We ran DFT-HSE06 on an O vacancy near the interface of SiO2 on the polar faces of 4H-SiC (3.1 Å into the amorphous SiO2 from interface 1, the Si face, (0001), of 4H-SiC against SiO2) (remark: one site in one model; this method missed its lab check) and found that its transition level above valence band of 4H-SiC (+2/0) is 0.63 eV.
When the C interstitial near the Al<sub>2</sub>O<sub>3</sub>/4H-SiC(0001) interface (3.1 Å inside the a-Al<sub>2</sub>O<sub>3</sub> layer from interface 1, the (0001) Si face of 4H-SiC, (1 Al, 2 O) bonding in the +2 charge state, 4 Al in the -4 charge state) is calculated with HISS (remark: one site in one model; a metastable level in HSE06; includes a wider rearrangement of the stack; its depth differs with its charge; the same calculation in HSE06 missed its lab check), the transition level above valence band of 4H-SiC (-1/-2) is 2.43 eV.